low-density amorphous InGaZnO4 (5.24 g/cm³), O atom (bonded to 1 Ga and 2 Zn; 2.90 Å from the defect) at an O vacancy holding two H (charge +2; as one H on metal and a hydroxyl; the missing O was bonded to 2 Ga and 1 Zn; nearest metals Ga at 1.7 Å, Ga at 1.9 Å, In at 4.0 Å, Ga at 4.0 Å and Zn at 4.2 Å)
functional: r²SCAN
remark: such values missed their lab check; a learned potential made the glass
¹⁷O QCC (C_Q): -4.97 MHz
electric field gradient asymmetry parameter: 0.76